Compound	Symmetry	System	Functional	Remark	Result
Ta₃Nb₂VC₃	P3m1	titanium-for-niobium substitution (site 1 of 2), 1 in 8	PBE	-	near-Fermi-level density of states (DOS, window half-width ≈ 0.4 eV) 0.446 states/eV per atom
AuInO₂	R3̄m	nitrogen-for-oxygen substitution, 7.14% N	PBEsol	-	near-Fermi-level density of states (DOS, window half-width ≈ 0.4 eV) 0.259 states/eV per atom
HfNbS₄	P3̄m1	tantalum-for-hafnium substitution, 1 in 4	PBEsol	doubtful	near-Fermi-level density of states (DOS, window half-width ≈ 0.4 eV) 0.418 states/eV per atom
WZrSeTe₃	P3m1	niobium-for-zirconium substitution, 1 in 4	optB88-vdW	-	near-Fermi-level density of states (DOS, window half-width ≈ 0.4 eV) 0.493 states/eV per atom
NiSi	Pmmn	-	LDA	-	near-Fermi-level density of states (DOS, window half-width ≈ 0.4 eV) 0.276 states/eV per atom
TiMoTe₄	P6̄m2	neutral tellurium on the molybdenum site, 24-atom cell	PBE	-	near-Fermi-level density of states (DOS, window half-width ≈ 0.4 eV) 0.638 states/eV per atom
TiWN	Cm	zirconium-for-titanium substitution (site 1 of 2), 11.1% Zr	revTPSS	-	near-Fermi-level density of states (DOS, window half-width ≈ 0.4 eV) 0.397 states/eV per atom
Si₂CGe	Pmm2	-	optB88-vdW	-	near-Fermi-level density of states (DOS, window half-width ≈ 0.4 eV) 0.118 states/eV per atom
ordered NiGa₀.₂₅Al₀.₇₅	P4/mmm	-	SCAN	-	near-Fermi-level density of states (DOS, window half-width ≈ 0.4 eV) 0.417 states/eV per atom
MnFe₂Pd₂Ni₇	Pm	aluminum-for-nickel substitution (site 5 of 7), 7.14% Al	PBE	-	near-Fermi-level density of states (DOS, window half-width ≈ 0.4 eV) 0.829 states/eV per atom; near-EF spin polarization -44.27 %; M_tot per cell 27.59 μB; maximum atom-resolved spin moment 3.533 μB
Li₃Au	Fm3̄m	gallium-for-lithium substitution (next to 8 Li), 1 in 24	r2SCAN	-	near-Fermi-level density of states (DOS, window half-width ≈ 0.4 eV) 0.306 states/eV per atom
IrPtNi₂Si₄	Pm	germanium-for-silicon substitution (next to 2 Ir, 3 Ni and 1 Pt), 6.25% Ge	PBEsol	-	near-Fermi-level density of states (DOS, window half-width ≈ 0.4 eV) 0.300 states/eV per atom
Ti6CN5	P2/m	-	PBEsol	-	near-Fermi-level density of states (DOS, window half-width ≈ 0.4 eV) 0.376 states/eV per atom
orthorhombic NiGe	Pnma	-	PBE	-	near-Fermi-level density of states (DOS, window half-width ≈ 0.4 eV) 0.311 states/eV per atom
Ta₂B	Pbcn	-	PBEsol	-	near-Fermi-level density of states (DOS, window half-width ≈ 0.4 eV) 0.658 states/eV per atom
CuSnO₂	P4mm	lithium-for-copper substitution, 1 in 8	PBE+D3(BJ)	doubtful	near-Fermi-level density of states (DOS, window half-width ≈ 0.4 eV) 0.453 states/eV per atom
TiV₃Al₂C₂	P3m1	-	r2SCAN+rVV10	-	near-Fermi-level density of states (DOS, window half-width ≈ 0.4 eV) 0.482 states/eV per atom
HfNbCN	R3m	neutral nitrogen vacancy, 28-atom cell	PBEsol	-	near-Fermi-level density of states (DOS, window half-width ≈ 0.4 eV) 0.344 states/eV per atom
Ni₂B	I4/mcm	neutral boron interstitial, 24-atom cell	PBEsol	-	near-Fermi-level density of states (DOS, window half-width ≈ 0.4 eV) 0.472 states/eV per atom
NbWS₃Se	Pmm2	phosphorus-for-sulfur substitution (site 2 of 3), 8.33% P	LDA	-	near-Fermi-level density of states (DOS, window half-width ≈ 0.4 eV) 0.467 states/eV per atom
VW₂N₃	Amm2	neutral nitrogen vacancy (next to 4 V and 2 W), 30-atom cell	PBE	-	near-Fermi-level density of states (DOS, window half-width ≈ 0.4 eV) 0.462 states/eV per atom
Th₅Bi₃	P6₃/mcm	strontium-for-thorium substitution (8-fold site), 1 in 20	PBEsol	-	near-Fermi-level density of states (DOS, window half-width ≈ 0.4 eV) 1.202 states/eV per atom
Hf₃NbS₈	P2/m	-	MS2	-	near-Fermi-level density of states (DOS, window half-width ≈ 0.4 eV) 0.234 states/eV per atom
B₆N₃AsP₂	Cm	tin-for-phosphorus substitution (site 2 of 2), 1 in 4	optB88-vdW	-	near-Fermi-level density of states (DOS, window half-width ≈ 0.4 eV) 0.043 states/eV per atom
HgPb2SnS4	P2/m	-	r2SCAN	-	near-Fermi-level density of states (DOS, window half-width ≈ 0.4 eV) 0.138 states/eV per atom; highest zone-center phonon frequency of the computed cell 238.6 1/cm
Sc₄Ir₇Si₆	Im3̄m	hafnium-for-scandium substitution, 1 in 8	optB88-vdW	-	near-Fermi-level density of states (DOS, window half-width ≈ 0.4 eV) 0.421 states/eV per atom
Li	Im-3m	neutral Li interstitial, 54-atom cell	PBE	-	near-Fermi-level density of states (DOS, window half-width ≈ 0.4 eV) 0.475 states/eV per atom
Th₃In₅	Cmcm	-	r2SCAN	-	near-Fermi-level density of states (DOS, window half-width ≈ 0.4 eV) 0.490 states/eV per atom
Ti4VCN4	R3m	-	PBE	-	near-Fermi-level density of states (DOS, window half-width ≈ 0.4 eV) 0.468 states/eV per atom
ZrTiN2	Pmmn	-	r2SCAN+rVV10	-	near-Fermi-level density of states (DOS, window half-width ≈ 0.4 eV) 0.356 states/eV per atom
Nb5C2N3	Cm	Ti substituting for Nb (site 3 of 5), 1 in 15	PBE	-	near-Fermi-level density of states (DOS, window half-width ≈ 0.4 eV) 0.495 states/eV per atom
Sr₂HfRuO₆	I4/m	neutral strontium vacancy, 30-atom cell	PBEsol	doubtful	near-Fermi-level density of states (DOS, window half-width ≈ 0.4 eV) 0.549 states/eV per atom; M_tot per cell 0.002 μB; maximum atom-resolved spin moment 0.001 μB; near-EF spin polarization -2.10 %